Simulation summary

Q: What does r2SCAN+rVV10 give for Rb₂LiTlBr₅ (Cmc2₁, no. 36)?
A: The E_form is -1.48 eV per atom.

Q: What does r2SCAN+rVV10 give for Tl₂ReBr₂F₄ (C2/m, no. 12)?
A: The E_form is -1.70 eV per atom.